DFT results

F atom elimination from SnF(OH)3 upon gas-phase electron capture to leave the Sn(OH)3⁻ anion / B2GP-PLYP-D3(BJ)//ωB97X-D3(BJ) (remark: not checked against measurements) / reaction threshold energy from thermochemistry at 0 K 1.75 eV
gas-phase ion-pair formation e⁻ + Ru(allyl)Br → RuBr⁻ + allyl⁺ + e⁻ / CCSD(T)//ωB97X-D3(BJ) (remark: not checked against measurements) / reaction threshold energy from thermochemistry at 0 K 9.77 eV
gas-phase dissociative ionization e⁻ + TiCl3(OtBu) → TiCl2(OtBu) + Cl⁺ + 2 e⁻ / ωB97M-V//ωB97X-D3(BJ) (remark: not checked against measurements) / reaction threshold energy from thermochemistry at 0 K 16.82 eV
electron-attachment-induced cleavage of vapor-phase CoOCl into neutral CoO and the atomic chlorine anion / ωB97M-V//ωB97X-D3(BJ) (remark: not checked against measurements) / reaction threshold energy from thermochemistry at 0 K 0.37 eV
the gas-phase ion-pair formation e⁻ + PtBr → Pt⁺ + Br⁻ + e⁻ / PBE0-D3(BJ)//ωB97X-D3(BJ) (remark: not checked against measurements) / reaction threshold energy from thermochemistry at 0 K 8.66 eV
the gas-phase dissociative ionization e⁻ + CO(OH)2 → HOCO + OH⁺ + 2 e⁻, parent molecule: carbonic acid / ωB97M-V//ωB97X-D3(BJ) / reaction threshold energy from thermochemistry at 0 K 17.80 eV
gas-phase ion-pair formation e⁻ + SnMe3(NC4H8) → SnMe2(NC4H8)⁺ + CH3⁻ + e⁻, ligand: pyrrolidino / B2GP-PLYP-D3(BJ)//ωB97X-D3(BJ) (remark: not checked against measurements) / reaction threshold energy from thermochemistry at 0 K 8.65 eV
Cl atom elimination from AlF2Cl upon gas-phase electron capture to leave the AlF2⁻ anion / B2GP-PLYP-D3(BJ)//ωB97X-D3(BJ) (remark: not checked against measurements) / reaction threshold energy from thermochemistry at 0 K 3.03 eV
gas-phase dissociative electron attachment e⁻ + GaH3(py) → GaH2(py)⁻ + H, py: pyridine / r2SCAN-D4//ωB97X-D3(BJ) (remark: not checked against measurements; a ground state's spin is unsure) / reaction threshold energy from thermochemistry at 0 K 2.52 eV
gas-phase dissociative ionization e⁻ + AlMe2(Me-amd) → AlMe2 + Me-amd⁺ (rearranged) + 2 e⁻, Me-amd: N,N'-dimethylacetamidinato / B2GP-PLYP-D3(BJ)//ωB97X-D3(BJ) (remark: not checked against measurements) / reaction threshold energy from thermochemistry at 0 K 13.33 eV
gas-phase EI fragmentation GeH3(NCO) + e⁻ → [GeH2(NCO)]⁺ + H + 2e⁻ / CCSD(T)//ωB97X-D3(BJ) (remark: not checked against measurements) / reaction threshold energy from thermochemistry at 0 K 11.35 eV
gas-phase ion-pair dissociation e⁻ + RuO2F2 → RuO2F⁺ + F⁻ + e⁻ / ωB97M-V//ωB97X-D3(BJ) (remark: not checked against measurements; the double hybrid and the other functionals disagree; a ground state's spin is unsure) / reaction threshold energy from thermochemistry at 0 K 10.70 eV
the gas-phase dissociative ionization e⁻ + SiF2Br → SiF2⁺ + Br + 2 e⁻ / r2SCAN-D4//ωB97X-D3(BJ) (remark: not checked against measurements) / reaction threshold energy from thermochemistry at 0 K 12.76 eV
gas-phase EI fragmentation CuF(OH) + e⁻ → [Cu(OH)]⁺ + F + 2e⁻ / PBE0-D3(BJ)//ωB97X-D3(BJ) (remark: not checked against measurements) / reaction threshold energy from thermochemistry at 0 K 13.08 eV
gas-phase ion-pair formation e⁻ + WO2Et2 → WO2Et⁻ (rearranged) + C2H5⁺ + e⁻ / PBE0-D3(BJ)//ωB97X-D3(BJ) (remark: not checked against measurements) / reaction threshold energy from thermochemistry at 0 K 8.37 eV
gas-phase negative-ion formation process OsS + e⁻ → S + Os⁻ / ωB97M-V//ωB97X-D3(BJ) (remark: not checked against measurements; includes a large, rough spin-orbit shift) / reaction threshold energy from thermochemistry at 0 K 3.12 eV
the gas-phase dissociative ionization e⁻ + Bi(SiH3)3 → Bi(SiH3)2 + SiH3⁺ + 2 e⁻ / ωB97M-V//ωB97X-D3(BJ) (remark: not checked against measurements) / reaction threshold energy from thermochemistry at 0 K 10.29 eV
dissociative electron attachment to gas-phase SiF(NH2)3 producing SiF(NH2)2⁻ and NH2 / PBE0-D3(BJ)//ωB97X-D3(BJ) (remark: not checked against measurements) / reaction threshold energy from thermochemistry at 0 K 3.70 eV
the gas-phase ion-pair formation e⁻ + AlH2(NH3) → AlH2⁻ + NH3⁺ + e⁻ / PBE0-D3(BJ)//ωB97X-D3(BJ) (remark: not checked against measurements) / reaction threshold energy from thermochemistry at 0 K 10.03 eV
gas-phase dissociative ionization e⁻ + Ta(NtBu)(NEtMe)3 → Ta(NtBu)(NEtMe)2⁺ (rearranged) + NEtMe + 2 e⁻ / r2SCAN-D4//ωB97X-D3(BJ) (remark: not checked against measurements) / reaction threshold energy from thermochemistry at 0 K 9.30 eV
gas-phase EI fragmentation pathway TaI5 + e⁻ → TaI4 + I⁺ + 2e⁻ / r2SCAN-D4//ωB97X-D3(BJ) (remark: not checked against measurements; includes a large, rough spin-orbit shift) / reaction threshold energy from thermochemistry at 0 K 12.36 eV
the gas-phase dissociative ionization e⁻ + Nb(O)H3 → Nb(O)H2⁺ (rearranged) + H + 2 e⁻ / PBE0-D3(BJ)//ωB97X-D3(BJ) (remark: not checked against measurements; a ground state's spin is unsure) / reaction threshold energy from thermochemistry at 0 K 10.65 eV
the gas-phase dissociative ionization e⁻ + WBr3 → WBr2 + Br⁺ + 2 e⁻ / B2GP-PLYP-D3(BJ)//ωB97X-D3(BJ) (remark: not checked against measurements) / reaction threshold energy from thermochemistry at 0 K 15.60 eV
electron-induced dipolar dissociation of gaseous HfCl3(OSiH3) into HfCl3⁺ and SiH3O⁻ / r2SCAN-D4//ωB97X-D3(BJ) (remark: not checked against measurements) / reaction threshold energy from thermochemistry at 0 K 10.62 eV